Calculated properties

Formula; System; Functional; Remark; Mo 3d5/2 core-level binding energy relative to EF (calibrated against one experimental peak) [eV]; Mo 3d5/2 binding energy shift relative to the substrate peak [eV]
bare (110)-oriented molybdenum surface; "surface Mo atom (bonded to 10 Mo, and to Ti and Br of the adsorbate; 0.1 Å below the adsorbate-free surface's top heavy atom; one of 2 alike) beside intact adsorbed TiBr4, adsorbate coverage of 0.89 per nm²"; RPBE ΔSCF on r2SCAN+rVV10 geometries; "its lab check passed, but had no case like this; partly dissociated, with a bond stretched by over 18%; at best metastable, as a reacted form is lower"; 227.48; -0.42